Computed values

Within PET-MAD (a learned potential), interfacial P migration along Si(III)-O-Si(III) in Si(001)/SiO2 (structure B, bridge 6, θ(Si-O-Si) = 137°) is found to have a final-state energy relative to the initial state of the hop of -0.127 eV and a migration energy of 0.207 eV.

Within the mean of r2SCAN and BEEF-vdW, atomic oxygen on the Rh monolayer supported on Ir/Ag(111) at a strain of +2% is found to have an O adsorption energy at 1/4 ML coverage of -2.49 eV, a differential Ead of O (θ from 1/4 to 1/2 ML) of -1.97 eV, an incremental adsorption energy of O from 1/2 to 1 ML coverage of -1.57 eV, a perpendicular O vibrational frequency at 1/4 ML of 368 cm-1 and a surface–subsurface layer swap energy with adsorbed O of -0.15 eV/atom.

Within LDA (CP2K, unrelaxed, basis: double-ζ polarised), the Σ5 (310) symmetric tilt grain boundary in molybdenum is found to have a RA of 0.659 fΩ m².

Within r2SCAN (VASP, relaxed), an amorphous Zr0.50Si0.50 contact on Si (sample 2) with Sb at void site 2 of the film, next to 4 Zr and 5 Si atoms is found to have an impurity segregation energy from the bulk of -1.14 eV, a change in n-type Schottky barrier height of -0.00393 eV and a dopant-induced volume change ΔV of 19.5 Å3.

a Σ5(310) grain boundary in copper with sulfur segregated to interstitial site 2 was studied in PET-MAD (a learned potential), where its per-defect segregation energy equals -0.665 eV and its excess free volume equals 1.06 Å.

Within PET-MAD (a learned potential), the Ru grain boundary on (11-23) with its tightly packed Ru atom replaced by O is found to have a per-defect segregation energy of -0.192 eV, a GB energy of 1.51 J/m² and an excess free volume of 0.778 Å.

sample 4 of the contact of amorphous Co0.50Si0.50 on silicon with Si replaced by B at plane 4, site 1 (4 Si neighbours) was studied in PET-MAD (a learned potential, unrelaxed), where its impurity segregation energy from the bulk equals -0.0568 eV.

the Pd diffusion step at the model B Si(001)–SiO2 boundary (pathway Si3+–Si3+–O, entry 1, r(Si–Si) = 2.26 Å, θ(Si–O–Si) = 123°) with +2.0% applied strain was studied in r2SCAN (VASP, on a learned potential's structure), where its final-state energy relative to the initial state of the hop equals 1.23 eV and its migration energy equals 1.58 eV.

Within HSE06 (CP2K, on relaxed structures), Si hopping along O-Si⁴⁺-O at a Si(001)/SiO2 interface, model B (around 1: Si-O-Si 123° and 150°) at -0.1% strain is found to have an E_form vs. the atom in crystalline Si of 6.66 eV and a final-state energy relative to the initial state of the hop of -3.95 eV.

Within r2SCAN (CP2K, relaxed), germanium diffusion via O–Si⁴⁺–O around site 12 in SiO2/Si(110) interface model D (∠Si–O–Si = 128° and 127°) is found to have an E_form vs. the atom in crystalline Si of 3.88 eV and a final-state energy relative to the initial state of the hop of 0.758 eV.

the reaction in which AlF inserts into the bond between H3Si and NH2 was studied in r2SCAN (PySCF), where its complex binding energy equals 29.81 kJ mol⁻¹, its insertion TS energy relative to isolated reactants equals 44.77 kJ mol⁻¹ and its E(products) − E(reactants) equals -129.09 kJ mol⁻¹.

Within PET-MAD (a learned potential), a Σ13(134) grain boundary in Cu with O for its roomy atom and its tight atom taken out is found to have a per-defect segregation energy of -0.824 eV, a GB energy of 0.686 J/m² and an excess free volume of 0.691 Å.

Within r2SCAN (CP2K, relaxed), Zn migration along Si⁴⁺-O-Si⁴⁺ in amorphous SiO2 (model B, across site 33, Si-O-Si angle 140°) under +7.0% strain is found to have a final-state energy relative to the initial state of the hop of 0.0176 eV and a migration energy of 2.98 eV.

Within PET-MAD (a learned potential, unrelaxed), an amorphous Ti0.50Ge0.50 contact on Ge (sample 1) with Ga at void site 2 of the film, next to 1 Ti and 5 Ge atoms is found to have an impurity segregation energy from the bulk of 1.34 eV.

the Σ3(112) GB of Mo with O_i at site 1 and S_Mo at the loose site (2× cell) was studied in PET-MAD (a learned potential), where its per-defect segregation energy equals -1.51 eV, its GB energy equals -1.40 J/m² and its excess free volume equals 0.852 Å.

Within PET-MAD (a learned potential, unrelaxed), the Ga-for-Si substitution in layer 2 of a-Ti0.50Si0.50/Si interface sample 7 (site 2, NN: 1 Ti + 4 Si) is found to have an impurity segregation energy from the bulk of -0.187 eV.

Within r2SCAN (VASP), oxygen on the Pt(111)-supported Ru monolayer following 300 L O2 exposure at 450 K is found to have a differential O adsorption energy at the final coverage of -2.17 eV and an E_ads,avg(O) of -2.73 eV.

S diffusion via the O–Si⁴⁺–S_O path in a-SiO2 (model A, around site 144, ∠Si–O–Si = 174° and 131°) was studied in r2SCAN (VASP, relaxed), where its final-state energy relative to the initial state of the hop equals -2.38 eV and its migration energy equals 0.0798 eV.

Within BEEF-vdW (VASP, free layers: 2, layers: 4), oxygen on V(110) at -4.8% strain is found to have an O adsorption energy at 1/4 ML coverage of -4.69 eV, a differential Ead of O (θ from 1/4 to 1/2 ML) of -3.75 eV and an incremental adsorption energy of O from 1/2 to 1 ML coverage of -2.67 eV.

sample 3 of the a-Ti0.33(Si,Ge)0.67/Si0.5Ge0.5 contact stack with Ga in place of Si in the amorphous layer (site 2, coordination shell of 2 Ti, 3 Ge and 1 Si) was studied in PET-MAD (a learned potential, unrelaxed), where its impurity segregation energy from the bulk equals -0.184 eV.

Within PET-MAD (a learned potential), a Σ5(310) boundary in molybdenum with O occupying interstice 1 and C occupying interstice 3 is found to have a per-defect segregation energy of -2.02 eV and an excess free volume of 0.717 Å.

Within r²SCAN, the Al-doped a-Ti0.33(Si,Ge)0.67/Si0.5Ge0.5 contact (sample 3, dopant on Ge site 3 in plane 1, next to 2 Ti, 1 Ge and 2 Si) is found to have a dopant-induced volume change ΔV of 0.0229 Å3, a residual ΔE after dopant removal of 0.00053 eV and an unrecovered volume change after removing the dopant (magnitude) of 0.080 Å3.

Within PET-MAD (a learned potential), the O–Si³⁺–O migration pathway of boron around site 1 in an amorphous SiO2 network with a single oxygen vacancy (Si–O–Si angles of 115° and 127°) is found to have a final-state energy relative to the initial state of the hop of 0.563 eV and a migration energy of 2.28 eV.

Within PET-MAD (a learned potential), an elementary sodium diffusion step from O to O past Sb occupying the Si(IV) position in noncrystalline SiO2 (structural model D, site 16, Si-O-Si bridges of 115° and 123°) is found to have an E_form vs. the atom in crystalline Si of -5.11 eV and a final-state energy relative to the initial state of the hop of 0.244 eV.

a (10-11) GB in Ru modeled in a 5-fold cell with its spacious site left vacant was studied in PET-MAD (a learned potential), where its per-defect segregation energy equals 0.0791 eV, its GB energy equals 0.959 J/m² and its excess free volume equals 0.257 Å.

the reaction in which BCl inserts into the bond between H3C and SiH3 was studied in OrbMol (a learned potential, on PBE0 structures), where its insertion TS energy relative to isolated reactants equals 85.36 kJ mol⁻¹, its E(products) − E(reactants) equals -243.87 kJ mol⁻¹ and its singlet–triplet separation of the inserting reagent equals 203.64 kJ mol⁻¹.

Within PET-MAD (a learned potential, unrelaxed), S for Si in the film (site 11, with 4 Ti and 4 Si as neighbours) at a contact of amorphous Ti0.50Si0.50 on Si, sample 11 is found to have an impurity segregation energy from the bulk of -0.509 eV.

Within LDA (CP2K, on a learned potential's structure), a Σ19(331) grain boundary in Ir with substitutional Cl at the tight site is found to have a RA of 1.039 fΩ m².

Within HSE, a single carbon atom migrating along the O–Si⁴⁺–O linkage around site 8 (Si–O–Si angles 129° and 153°) at the model A Si(110)–SiO2 interface subjected to +4.6% strain is found to have a final-state energy relative to the initial state of the hop of -0.613 eV and a migration energy of 1.91 eV.

the Ir Σ3(111) GB with H interstitials at sites 2 and 3 in a 3× supercell was studied in PET-MAD (a learned potential), where its per-defect segregation energy equals 0.0973 eV, its GB energy equals 0.239 J/m² and its excess free volume equals 0.256 Å.

Within a tunnelling model on r2SCAN (our DFT code, on VASP's structure), the B-for-Si substitution in layer 1 of a-Ti0.50Si0.50/Si interface sample 15 (site 1, NN: 2 Ti + 3 Si) is found to have a common logarithm of the specific contact resistance ρc in Ω·cm² of -8.94.

Within HSE06 (our DFT code, cutoff ev: 320), the O2/K(110) system without coadsorbates (remark: may be unconverged) is found to have a φ of the starting surface before O2 is added of 2.42 eV.